1. SrBiSbO6 [P-31c, #163], holes in the valence band: HSE06 + spin-orbit coupling (remark: The holes are so heavy that they may hop rather than move in bands, which the calculation assumes) Seebeck coefficient at 600 K (doping 1e+18 per cm³) 848 μV/K, Seebeck coefficient at 600 K (doping 1e+19 per cm³) 650 μV/K, Seebeck coefficient at 600 K (doping 1e+20 per cm³) 452 μV/K, Seebeck coefficient at 600 K (doping 1e+21 per cm³) 255 μV/K
2. CuGa3As2Se2 [P-4m2, #115], H in an interstitial position: HSE06 hybrid DFT (remark: further charges may be stable) transition level above valence band (+1/-1) 0.88 eV, transition level below conduction band (+1/-1) 0.09 eV
3. La2NiIr4Ge3 [P-4m2]: r2SCAN meta-GGA quadrupole coupling size (Ni) 0.279 MHz, highest NQR line (Ni) 0.139 MHz
4. KAuThSe3 [Cmcm], 197Au Mössbauer spectrum: r2SCAN+rVV10 quadrupole splitting (Au) -1.03 mm/s, field gradient Vzz (Au) -9.44 ×10²¹ V/m², field gradient's asymmetry (Au) 0.41
5. AuSb2Te [R-3m, #166], Au-197 Mossbauer data: r2SCAN+rVV10 quadrupole splitting (Au) 0.67 mm/s, field gradient Vzz (Au) 6.34 ×10²¹ V/m², field gradient's asymmetry (Au) 0.00
6. a-Sr0.7Mg0.3O/GaN insulator-semiconductor interface: r2SCAN meta-GGA (remark: a learned potential made the glass) insulator density 4.090 g/cm³, insulator's optical permittivity 3.262
7. NiCu [P6_3/mmc, #194], neutral Ni vacancy, Ni-rich: r2SCAN meta-GGA (remark: ends as Cu on Ni's site beside a vacancy of Cu) change of net moment 0.6 μB
8. tetragonal Bi2O2Se(101)/monoclinic LuNbO4(010) junction: r2SCAN+rVV10 with HSE06 band edges conduction offset (film less substrate) -0.61 eV
9. MgAgAu2 [I4/mmm, #139]: r2SCAN meta-GGA field gradient Vzz (Au) 6.36 ×10²¹ V/m², field gradient's asymmetry (Au) 0.00, quadrupole coupling size (Au) 84.2 MHz, highest NQR line (Au) 42.1 MHz
10. PbS [Cmcm, #63], S vacancy: DD-RSH-CAM (remark: further charges may be stable) transition level above valence band (+2/0) 0.94 eV, transition level below conduction band (+2/0) 0.61 eV
11. chalcopyrite AgInS2 [I-42d, #122], on the r2SCAN structure: G₀W₀@r2SCAN theoretical band gap 1.71 eV [expt.: band gap = 1.9 eV (chalcopyrite, 298 K, low-temperature form)]
12. Hf2TiNi4Sb4 [I-42m, #121]: GW (G₀W₀@r2SCAN) theoretical least direct gap 1.04 eV, quasiparticle weight at valence top 0.75, quasiparticle weight at conduction bottom 0.72, theoretical band gap with spin-orbit coupling 0.80 eV, theoretical least direct gap with spin-orbit coupling 1.04 eV
13. BaAg2O2 [I41/amd], interstitial Ba, in equilibrium with the phases into which the crystal would decompose: r2SCAN with HSE06 band edges (remark: further charges may be stable) formation energy with Fermi level in mid gap 2.36 eV
14. NbFe4P2 [P4_2/mnm, #136]: r2SCAN + spin-orbit coupling orbital moments (spins along c, Nb) 0.010 μB, orbital moments (spins along c, Fe) 0.056 μB, orbital moments (spins along a, Nb) -0.001 μB, orbital moments (spins along a, Fe) 0.051 μB
15. Fe2TiSi [Fm-3m], electrons: HSE06 + spin-orbit coupling Seebeck coefficient at 900 K (doping 1e+18 per cm³) -865 μV/K, Seebeck coefficient at 900 K (doping 1e+19 per cm³) -667 μV/K, Seebeck coefficient at 900 K (doping 1e+20 per cm³) -470 μV/K, Seebeck coefficient at 900 K (doping 1e+21 per cm³) -283 μV/K
16. Fm-3m Co2FeGa(110) on Pnma Bi2S3(100): r2SCAN+rVV10 with HSE06 band edges (remark: this method failed a lab check: a barrier's change between two metals on one substrate) electron barrier -0.07 eV
17. Ag3VSe2S2 [Cmm2, #35], n-type carriers: HSE06 + spin-orbit coupling (remark: The electrons are so heavy that they may hop rather than move in bands, which the calculation assumes) highest power factor over relaxation time (300 K) 18 ×10¹⁰ W/(m K² s), highest power factor over relaxation time (600 K) 24 ×10¹⁰ W/(m K² s), highest power factor over relaxation time (900 K) 24 ×10¹⁰ W/(m K² s)
18. monoclinic HfO2 [P21/c], Nb on Hf's site next to interstitial O: HSE06 hybrid DFT (remark: Nb_Hf–O_i(+1) is lower with its parts further apart) net spin moment (charge +1) 0 μB
19. Y3Ni2IrIn3 [P-62m], 193Ir Mössbauer spectrum: r2SCAN meta-GGA quadrupole splitting (Ir) 2.01 mm/s, field gradient Vzz (Ir) 13.1 ×10²¹ V/m², field gradient's asymmetry (Ir) 0.00
20. Zr3NiPt2ZnAl2 [Amm2, #38]: r2SCAN meta-GGA field gradient Vzz (Pt) 40.2 ×10²¹ V/m², field gradient's asymmetry (Pt) 0.07
21. CrRh5Pt2 [I4/mmm, #139]: r2SCAN meta-GGA Curie temperature 695 K, mean field temperature 805 K, Curie Weiss temperature 805 K, magnon bandwidth 241 meV
22. La5In2Si2 [Cmce, #64]: r2SCAN meta-GGA field gradient Vzz (In) 11.5 ×10²¹ V/m², field gradient's asymmetry (In) 0.34, quadrupole coupling size (In) 214 MHz, highest NQR line (In) 35.4 MHz, field gradient Vzz (Si) 2.37 ×10²¹ V/m², field gradient's asymmetry (Si) 0.02
23. SbO(AsO4) [P2_12_12_1, #19], Fe dopant on a Sb site: r2SCAN with HSE06 band edges transition level below conduction band (-1/-2) 0.70 eV
24. HfCo4Zn8 [I4/mmm]: r2SCAN + spin-orbit coupling magnetic anisotropy constant 0.50 MJ/m³, magnetic anisotropy energy 0.14 meV per magnetic atom, magnetic anisotropy field 3.3 T, magnetic hardness parameter 2.06, bound on the energy product 29 kJ/m³